Simulation summary

adsorbed HCHO on Ru(0001) with preadsorbed CH₃ at 5.9 per nm² (A = 1.02 nm²) was studied in rev-vdW-DF2, where its shortest adsorbate-to-substrate C–Ru bond distance equals 2.14 Å, its shortest adsorbate-to-substrate O–Ru bond distance equals 2.10 Å, its length of the C–H bond in the adsorbed state equals 1.10 Å and its length of the C–O bond in the adsorbed state equals 1.42 Å.